formula; symmetry; case; method; remark; result; measured
KCu4Se3; P4/mmm, #123; -; derived from ABINIT (r2SCAN) and from the RPA on formation and cohesion (on r2SCAN's orbitals); -; excess of the RPA's formation energy over the functional's -0.031 eV per atom; -
La3Th3Si4; Amm2; (011) surface; r²SCAN; -; surface energy 1.15 J/m²; -
K8Sb2Se; Immm; -; r²SCAN; -; net magnetic moment 0.00 μB per atom; -
Ca2SnSe4; Cmmm, #65; -; r2SCAN+rVV10; -; net magnetic moment 0.00 μB per atom; -
SnV2O6; C2/m, #12; -; r2SCAN+U; -; bulk modulus 217 GPa; -
MgTe2; P-3m1; no spin; rev-vdW-DF2; -; "density 5.33 g/cm³; states at Fermi level 0.82 per eV per atom"; -
lithium scandium tetrafluoride (LiScF4); Pbcn, #60; (021) face; r²SCAN; -; surface energy 0.58 J/m²; -
Ti2VO4; Fdd2, #43; -; r2SCANh; -; formation energy -2.99 eV per atom; -
ScMn2B2(112) surface; I4/mmm, #139; -; r²SCAN; -; work function 4.55 eV; -
bis(pentafluorophenyl) telluride (C12TeF10); P2_1, #4; -; r2SCAN+rVV10; -; volume 12.9 Å³ per atom; -
Rb4As2S5; Cc, #9; -; r2SCANh; -; mass that the first step takes up as O2 2.0 %; -
KMgP; P4/nmm; -; r²SCAN; -; volume 24.9 Å³ per atom; -
Sr2PtB10; Pbam, #55; -; HSE06; -; theoretical band gap 0.00 eV; -
V2Cr2C3; Cmcm, #63; double counting: fixed, bands: pbesol, kelvin: 600; PBEsol+DMFT at 600 K with a fixed double counting, paramagnetic; -; "paramagnet's gap by DMFT 0.0 eV; mass enhancement by DMFT 1.40; electronic heat capacity coefficient γ by DMFT, per formula unit 21.7 mJ/(mol K²); lasting local moment by DMFT 0.59 μB; instantaneous local moment by DMFT 2.046 μB"; -
rock-salt CsF; Fm-3m; -; r2SCAN+rVV10; -; net magnetic moment 0.00 μB per atom; -
Ba6Y2Al4O15; P2/c; -; r²SCAN; -; formation energy -3.33 eV per atom; -
Ti3Si2; P4/mbm; -; anisotropic Eliashberg theory in r2SCAN; -; superconducting temperature by anisotropic Eliashberg theory in r2SCAN 0.0 K; -
Cs4Pd(PO4)2; P-1, #2; -; HSE06; -; net magnetic moment 0.00 μB per atom; -
MgVO3; P-1, #2; -; r²SCAN; -; formation energy -2.81 eV per atom; -
MgZr2H6; R-3m, #166; -; r²SCAN; -; volume 9.0 Å³ per atom; -
Hf5MnRu4; P4/mmm, #123; -; r²SCAN; the magnetic order is undecided; "largest atomic moment 0.22 μB; magnetisation 0.01 T; size of the spin polarisation at Fermi level 32 %; lead of parallel spins over the best other order -1 meV per magnetic atom"; -
chalcopyrite cadmium silicon arsenide; -; -; HSE06; -; theoretical band gap 1.43 eV; band gap = 1.6 eV (chalcopyrite, 298 K)
AgSn2Te3; Immm; -; the RPA on the volume (on r2SCAN's orbitals); -; volume by the RPA 28.42 Å³ per atom; -
La4Mo2O11; P42/n; -; r²SCAN; -; "density 6.39 g/cm³; energy above competing phases -11 meV/atom; cohesive energy 6.62 eV/atom"; -
SmAu3Al7; R-3c, #167; -; r²SCAN; -; "density 7.78 g/cm³; energy above competing phases 5 meV/atom; states at Fermi level 0.18 per eV per atom"; -
Zr2Co5AlB2; P4/mbm, #127; -; r²SCAN; -; "shear modulus 119 GPa; Young's modulus 299 GPa"; -
Si3Te2Se(10-11) surface; P-3m1, #164; -; r2SCAN+rVV10; -; work function 4.26 eV; -
ordered AlAs0.75P0.25(331) surface; P-43m, #215; -; r²SCAN; may be polar; surface energy 1.14 J/m²; -
KNbS2; P6_3/mmc, #194; -; r2SCAN+rVV10; -; "shear modulus 52 GPa; Young's modulus 128 GPa"; -
Cd4Se3S; Pmn21; -; r2SCAN+rVV10; -; formation energy -0.74 eV per atom; -
Cd2Sn2As3P; C2; -; HSE06; -; "theoretical least direct gap 0.51 eV; theoretical band gap with spin-orbit coupling 0.44 eV"; -
CaMgFe4; F-43m, #216; double counting: fixed, bands: pbesol, kelvin: 600; PBEsol+DMFT at 600 K with a fixed double counting; -; "magnetic ions' share of the states at the poorer edge of the gap by DMFT, taken as 0 if there is no gap or a wide band sets it 0.00 %; mean lasting moment of the Fe atoms by DMFT 1.90 μB"; -